Computed values

| compound | symmetry | system | theory | remark | result |
|---|---|---|---|---|---|
| L12 PdFe3 | - | at 3 GPa, started as P4/mmm | GGA-PBE | - | calculated energy gap 0.00 eV |
| ZnCdSn2O4 | Cm, No. 8 | - | GGA-PBE | - | ΔE_f -1.14 eV/atom |
| Pt3PbCaO8 | R3m, No. 160 | -1.5% uniaxial strain along [11-20] | LDA | - | elastic strain energy 1.472 meV atom⁻¹; uniaxial stress (tension positive) -2.196 GPa |
| ZrSnO3 | Pm-3m, No. 221 | started as Pm-3m | RPBE | - | average volume per atom 14.8 Å^3/atom |
| Al4W9Ti3 | C2, No. 5 | -0.8% biaxial strain in the (001) plane | GGA-PBE | - | average volume per atom 15.5 Å^3/atom |
| Ti2S3Se | P3m1, No. 156 | +1.5% biaxial strain in the (0001) plane | LDA | doubtful | mean density of states in a window of roughly ±0.2 eV centred on E_F 0.204 states/eV per atom |
| ZnPtF6 | R-3 | - | GGA-PBE | - | static k value 6.1 |
| WCdSr2O6 | Imm2, No. 44 | - | GGA-PBEsol | - | calculated lowest direct bandgap 3.004 eV |
| YAl3N4 | C2/m | - | GGA-PBEsol | - | electron effective mass 0.46 mₑ |
| AgCo3 | Pmmm, No. 47 | -3% biaxial strain in the (001) plane | r²SCAN | - | mean density of states in a window of roughly ±0.2 eV centred on E_F 0.935 states/eV per atom; mean Fermi velocity ⟨v_F⟩ 3.093 10⁵ m/s; spin polarization P close to the Fermi level -73.27 %; largest local spin magnetic moment μ_spin 1.875 μ_B |
| TiZrPb2O6 | Pmm2, No. 25 | started as Pm | r²SCAN | - | average volume per atom 13.8 Å^3/atom |
| ZrSe2 | P-3m1, No. 164 | +1% uniaxial strain along [1-100] | PBE+D3(BJ) | without LO-TO splitting | highest optical phonon frequency at Γ 246 cm^-1 |